the Σ43 (335)[1-10] symmetric tilt grain boundary in fcc Cu was studied in r2SCAN meta-GGA, where its min. Cu-Cu interatomic distance, d$_{min}$ equals 2.37 Å.